Computed values

Q: What does HSE06 on r2SCAN geometries give for an O atom (bonded to 1 In, 1 Ga and 1 Zn; 3.34 Å from the defect) at an O vacancy holding two H (charge 0; as two H on metals; the missing O was bonded to 3 In and 1 Zn; nearest metals Zn at 1.9 Å, In at 2.2 Å, In at 2.2 Å, In at 2.3 Å and Zn at 3.0 Å) in amorphous-phase InGaZnO4 (remark: such values missed their lab check; a learned potential made the glass)?
A: The ¹⁷O NMR quadrupolar coupling parameter C_Q is 5.07 MHz.